tiemannite (mercury selenide), mercury-site tin, 1/16 substitution | SCAN+rVV10 (remark: doubtful: it includes the strain energy of another functional's geometry) | substitutional energy 0.36 eV
Mo4SSe6Te (#156), neutral native tellurium interstitial, relative to the pure elements, supercell of 48 atoms | r2SCAN-L (remark: doubtful: it includes the strain energy of another functional's geometry) | E_form 3.44 eV
copper(III) oxide (#43), (0 1 0) surface plane, 14.9 Å thick layer | r2SCAN+D3(BJ) (remark: doubtful: the gap is so narrow that the bands may be crossed or inverted) | computed bandgap energy 0.12 eV
MgPt4Ni2Pd2 (Imm2) | EAM (force field) | cell volume per atom 14.5 A^3/atom